Simulation summary

HSE06 ΔSCF on r²SCAN+rVV10 geometries gives a surface Cu atom (bonded to O, and to Cl of the adsorbate; 0.6 Å below the adsorbate-free surface's top heavy atom) beside reacted Si2Cl6 (split into Cl4Si2 (on Cu and O) and 2 × Cl (on Cu)) on pristine Cu2O(111) (surface concentration Γ = 0.81 nm⁻²) (remark: its lab check passed, but had no case like this; another termination may be more stable; the surface is metastable, as it has a lower form; other products may be lower; less sure for a transition metal in a compound) a binding energy offset of the copper 2p3/2 photoemission peak from the substrate's own peak of -0.01 eV. LAK on r²SCAN geometries predicts that an O atom (bonded to 2 In, 1 Ga and 1 Zn; 2.60 Å from the defect) at interstitial H (charge -1; as H on metal; nearest metals Zn at 1.6 Å, Ga at 1.8 Å, In at 2.8 Å, In at 3.1 Å and In at 3.3 Å) in a-InGaZnO (In:Ga:Zn = 2:1:2) (remark: such values missed their lab check; a learned potential made the glass; usually not the lowest form at this charge) has a ¹⁷O QCC (C_Q) of -2.73 MHz. B3LYP-D4/C-PCM predicts that the third transition state along the aqueous OH⁻ etching pathway of silicon, modeled as Si-Si bond cleavage in the Si(OH)3-SiH(SiH3)2 cluster (3 further explicit waters, etchant at 1 mol/L, associative path; at this point: H transfer) has a Si-Si bond distance (bond to the leaving group) of 3.959 Å and an imag. freq. (abs. value) of 1449 cm⁻¹. r²SCAN gives N on O's site next to a vacancy of In in InGaZnO4 in P2/m (Ga and Zn ordered in rows, charge +1, C1 symmetry, local vibrational mode: the highest of 3 found about its light atoms) (remark: the defect has a further local mode, which wasn't calculated) a kinetic energy distribution (KED) fraction for the N atom in the defect of 0.62, a fraction of the mode's kinetic energy on one O atom 1.38 Å from the defect N atom of 0.23 and a fraction of the mode's kinetic energy on one O atom 1.39 Å from the defect N atom of 0.15. TASK on r²SCAN geometries predicts that heavily doped Si (Fd-3m) with V substituting for 1.56% of the host atoms (7.7×10²⁰ cm⁻³) (neutral dopants in a periodic supercell, undoped r2SCAN lattice parameters, without SOC) (remark: not checked against measurements; its carriers are neither clearly free nor bound) has a net magnetisation per impurity atom of 2.98 Bohr magnetons, a μ(V) of 2.45 Bohr magnetons and a mag. moment on the atoms bonded to V of -0.14 Bohr magnetons. B2GP-PLYP-D3(BJ)//ωB97X-D3(BJ) gives gaseous Hf(NMe2)3(NSi2H6) (name: tris(dimethylamido)(disilylamido)hafnium) (remark: not checked against measurements; the ion is at best metastable) an AEA of -0.40 eV and an anion VDE of 0.82 eV. rev-vdW-DF2//r²SCAN+rVV10 predicts that HBr adsorbed on a free monolayer of MoSe2 (coverage 0.66 per nm², intact) (remark: not checked against measurements) has an adsorption energy E_ads (negative = exothermic) of -0.18 eV. harmonic transition-state theory on r²SCAN+rVV10//rev-vdW-DF2 gives the reaction Zn(C2H5)2* + WOF4* → Zn(C2H5)2F* + WOF3* on W(110) (remark: the same calculation in rev-vdW-DF2 missed its lab check on barriers; only an estimate, as no saddle converged; further bonds break past the saddle) a log10 k_fwd (s⁻¹ per site, unit coverages) at 200 °C of -11.8, a log10 k_fwd (s⁻¹ per site, unit coverages) at 300 °C of -7.5 and a log10 k_fwd (s⁻¹ per site, unit coverages) at 400 °C of -4.4. DD-PBE0 on HSE06 geometries predicts that Ni(Al) in α-Al2O3 (charge 0, spin 1/2, about C1 symmetry, nucleus: Ni with 6 O at 1.87 to 2.01 Å, part of the defect and with the most spin) (remark: transition-metal guests' couplings missed their lab check; the orbital term is left out, and may be large) has a ⁶¹Ni anisotropic hyperfine interaction constant b (A∥ = a + 2b) of 76.6 MHz. r²SCAN gives the C_Ni–O_Ni defect pair, with both C and O off-center, in NiAl intermetallic in Pm-3m, No. 221 (structure type: CsCl, supercell size: 108 sites) (remark: not checked against measurements; the lone C has another site of nearly the same energy; may include binding to the vacancies beside the guests; the two sharing one site, which wasn't tried, may be lower) an Eb of the most stable configuration found (Eb > 0 for attraction) of 1.370 eV. ωB97M-V/SMD//B3LYP-D4 gives Si(CH3)F2–OSiH3 + HF·H3O⁺ (aqueous Si–O cleavage, low-k OSG cluster model) (explicit solvation by 3 extra waters, 1 molar etchant in preassociated form, associative channel) (remark: this method missed its lab check) a gas-phase electronic energy component of the Gibbs free energy of activation at 25 °C of -17.0 kJ/mol, a continuum solvation contribution to ΔG‡ at 25 °C of 10.3 kJ/mol, a zero-point correction to the Gibbs free energy barrier at 25 °C of 12.3 kJ/mol, a thermal enthalpy contribution to the Gibbs free energy of activation at 25 °C of -1.2 kJ/mol and a contribution of the entropy of activation to ΔG‡ at 25 °C (−TΔS‡) of 58.8 kJ/mol. r²SCAN+rVV10 predicts that the reaction Ga(C2H5)3(g) → Ga(C2H5)2* + C2H5* (dissociative adsorption; Ga(C2H5)2 goes to the As atom and C2H5 to the Ga atom) at two top atoms that face each other across a trough (bare Ga and bare As) on clean GaAs(110) (1.35 nm² cell) has a transition-state interatomic distance of the Ga–As bond made in the reaction of 2.58 Å, a transition-state interatomic distance of the C–Ga bond made in the reaction of 2.32 Å, a R(Ga-C) in the transition-state geometry, bond broken of 2.13 Å and a νi(TS), lower bound of 155 cm⁻¹. PBEsol on HSE06 geometries gives F on O's site next to F on O's site in monoclinic ZrO2 in P21/c (charge +1, spin 1/2, on the O site with 3 Zr at a mean 2.09 Å and the O site with 3 Zr at a mean 2.09 Å, about C1 symmetry, nucleus: O with 4 Zr at 2.13 to 2.30 Å, 2.13 Å from the atom with the most spin) an isotropic ¹⁷O hyperfine constant A_iso of 1.98 MHz, an anisotropic ¹⁷O hyperfine coupling constant b (A∥ = a + 2b) of -6.30 MHz, an eQV_zz/h at the ¹⁷O nucleus of 0.45 MHz and a net spin within the atom's Voronoi cell of 0.071 electrons. transition-state theory with Eckart tunneling on PBE0-D3(BJ)//ωB97X-D3(BJ) predicts that the gas-phase protolysis Sc(Me-amd)Cp2 + CH3OH → Sc(Me-amd)(CH3O)Cp + CpH (Me-amd: N,N'-dimethylacetamidinate) (remark: the same calculation in ωB97M-V missed its lab check on rates) has a log10 k at 100 °C (high-pressure limit, k in cm³ molecule⁻¹ s⁻¹) of -20.4, a log10 k at 200 °C (high-pressure limit, k in cm³ molecule⁻¹ s⁻¹) of -19.3, a log10 k at 300 °C (high-pressure limit, k in cm³ molecule⁻¹ s⁻¹) of -18.6 and a log10 k at 400 °C (high-pressure limit, k in cm³ molecule⁻¹ s⁻¹) of -18.0. ωB97M-V//ωB97X-D3(BJ) predicts that the gas-phase ion-pair formation e⁻ + YCl3(py) → YCl2(py)⁺ (rearranged) + Cl⁻ + e⁻ (py: pyridine) (remark: not checked against measurements) has a thermochemical threshold at 0 K of 7.28 eV. r²SCAN gives an O atom (bonded to 4 Zn; 3.53 Å from the defect) at an O vacancy (charge +2; the missing O was bonded to 4 Zn; nearest metals Zn at 1.9 Å, Zn at 2.0 Å, Zn at 2.1 Å, Zn at 2.9 Å and Zn at 3.3 Å) in amorphous In-Zn oxide (In:Zn = 1:5) (remark: not checked against measurements; a learned potential made the glass; without the cell's charged background, about 0.2 eV higher per unit of positive charge; with the core hole its sign may differ) an O 1s XPS binding energy shift (initial-state approximation) referenced to the mean of all O sites in the defect-free film of -0.18 eV and a defect-induced initial-state shift in the O 1s binding energy of the same atom of -0.24 eV. PBEsol predicts that the band of the O-H stretch of weakly hydrogen-bonded OH bonded to Si (the lower in wavenumber of 2 such; 4 modes per cell) at the reacting site before the step O-H* + HfCp2Cl2 → O-Hf(C5H5)2Cl* + HCl on (101)-oriented alpha-cristobalite SiO2 with 4.9 Q3 Si-OH surface sites per nm² (supercell cross-section 1.6 nm²) has a d_avg of the bonds involved in the stretching mode of 0.985 Å. r²SCAN on HSE06 geometries gives Ga on Si's site next to Ga on Si's site in 4H-SiC in P63mc (4H polytype, charge -1, spin 1/2, on the hexagonal site of Si and the hexagonal site of Si, about Cs symmetry, nucleus: C with 2 Si at 1.82 to 1.83 Å and 2 Ga at 2.01 to 2.03 Å, with the most spin) (remark: in a test radical the isotropic part was over 25% off the all-electron value) an isotropic HFCC for ¹³C of 43.4 MHz and an axial component b of the carbon-13 hyperfine tensor (A∥ = a + 2b) of 29.6 MHz. binary-encounter-Bethe (BEB) theory on G0W0 levels//ωB97X-D3(BJ) gives gaseous [GaF3]2 (name: gallium trifluoride dimer) (remark: not checked against measurements) an electron-impact total ionization cross section (TICS) at 500 eV of 7.91 Å² and an electron-impact total ionization cross section (TICS) at 1000 eV of 5.23 Å². r²SCAN+rVV10 predicts that the band of the wag of CH2 bonded to C and three Mo (mixed with the wag of CH2 bonded to C and two Mo; one mode per cell) at the reacting site after the step Et* → CH2=CH2* + H* (earlier: Et is adsorbed alone) on bare Mo(110) (1.1 nm² cell) (remark: such values missed their lab check in r2SCAN+rVV10; the product may have lower forms) has a harmonic frequency ω of 1090 cm⁻¹ and a harmonic frequency with H replaced by D of 844 cm⁻¹. r²SCAN+rVV10 predicts that the band of the Si-Si stretch of SiH3 bonded to Si (mixed with the Si-Si stretch of SiH2 bonded to two Si; motion of the slab's own bonds; one mode per cell) at the reacting site after the step Si2H6(g) → Si2H5* + H* (at two neighbouring top atoms (bare Si and bare Si)) on Si(111) with adsorbed H covering the rest of the surface (supercell cross-section 1.2 nm²) (remark: the product may have lower forms; less sure, as it couples to atoms that were held) has a fraction of the band's vibrational character from the assigned motion of 52 %. r²SCAN with a full core hole predicts that an O atom (neighbours Ga at 1.87 Å (which has 4 O), Zn at 1.93 Å (4 O), In at 2.23 Å (6 O); 1.43 Å from the defect) at an O vacancy (charge +2; the missing O was bonded to 2 Ga and 1 Zn; nearest metals Zn at 2.0 Å, Ga at 2.3 Å, Ga at 2.6 Å, In at 3.0 Å and Ga at 3.7 Å) in a-InGaZnO (In:Ga:Zn = 1:4:1) (remark: such values missed their lab check; a learned potential made the glass; includes a lasting rearrangement of the glass) has a ΔE_onset (O K-edge XAS, relative to the same atom without the defect) of 0.31 eV and an O K-edge XAS spectral centroid relative to that of the same atom in the absence of the defect of -0.67 eV. PBEsol ΔSCF on r²SCAN+rVV10 geometries predicts that an In atom (in C2H6In; bonded to 2 C, and to 2 Ge of the surface) of the adsorbed product of the step InMe3 → InMe2* + Me* on adsorbate-free Ge(100) with buckled Ge-Ge dimers in a p(2×2) arrangement (surface concentration Γ = 0.78 nm⁻²) (remark: its lab check passed, but had no case like this; its calibration, in a metal, may not carry over; the product may have lower forms) has an In 3d5/2 binding energy (referenced to the vacuum level of the adsorbate-free surface, calibrated to one measured line) of 448.56 eV. r²SCAN predicts that an O vacancy holding one H (charge 0; as H on metal; the missing O was bonded to 1 In, 1 Ga and 2 Zn; nearest metals Zn at 1.9 Å, Ga at 1.9 Å, Zn at 2.4 Å, In at 2.4 Å and Ga at 2.6 Å) in a-InGaZnO (In:Ga:Zn = 3:2:1) (remark: not checked against measurements; a learned potential made the glass; this form is never the stable one in HSE06) has an rms EPR linewidth ΔB_rms (whole pattern, In, Ga and H hyperfine structure) of 74.2 mT, a standard deviation σ of the entire In, Ga and H hyperfine pattern in ESR after removing the nucleus with the largest contribution of 6.5 mT and a participation ratio (PR) of the spin density as a fraction of a roughly 170-atom cell of 0.038.